Simulation summary

Task: estimate the LAK result for MgCdHg4S6 (space group Cm) (remark: doubtful: it includes the strain energy of another functional's geometry).
Answer: excess enthalpy over a mechanical mixture of Cmc21 CdHg2S3 and Cmc21 MgHg2S3 1.572 meV/atom